Simulation summary

compound  method  remark  electron barrier [eV]  hole barrier [eV]
InGaAs₂(110)/Pd₂Ga interface  r²SCAN with HSE06 band edges  this method failed its lab check  0.01  0.51